ClF3 adsorbed on single-layer WSe2 without a substrate, adsorbed as the whole molecule, 0.66 per square nanometre; HSE06-D3//r2SCAN+rVV10 (remark: not checked against measurements); adsorption energy E_ads (negative = exothermic): -0.36 eV
AlCl3 on Al3Ta(110) with Al termination and an I precoverage of 5.7 per nm², simulation cell of 1.4 nm² in the surface plane; optB88-vdW//rev-vdW-DF2 (remark: the same calculation in rev-vdW-DF2 missed its lab check on clean surfaces); E_ads (negative if bound): -1.25 eV
CoH(PF3)4 on CoSi2(111) with Si termination and an I precoverage of 4.7 per nm², simulation cell of 1.49 nm² in the surface plane; RPBE//rev-vdW-DF2 (remark: the same calculation in rev-vdW-DF2 missed its lab check on clean surfaces); E_ads (negative if bound): 0.27 eV; ΔΔE_ads vs. clean surface (positive = weaker binding): 0.00 eV
CH2CCHCCH adsorbed on the Al/Cu-terminated (001) surface of η2-CuAl, indexed with b < c < a; rev-vdW-DF2 (remark: this method missed its lab check); E_ads (negative if bound): -3.08 eV; energy of formation from CH4(g) and H2(g): 6.29 eV